Calculated properties

Calculations on Ti2CSe (R3m, rhombohedral) with r²SCAN yield a volume of 13.4 Å³/atom.
Calculations on Sc5Mg3 (P4/mmm, tetragonal) with r²SCAN yield a states at the Fermi level of 0.59 per eV per atom.